Within HISS, V_O with added S near the a-La2O3/a-SiO2 interface (z = 1.8 Å into amorphous La2O3, with z = 0 at interface 1) (remark: one site in one model; one charge is only metastable; the glass itself may hold the carrier; the defect moves or rebonds away from this site; includes a wider rearrangement of the stack; its depth differs with its charge; the same calculation in HSE06 missed its lab check) is found to have a Fermi level above the amorphous La2O3 VBM at which charge states 0 and -1 have equal formation energy of 5.70 eV.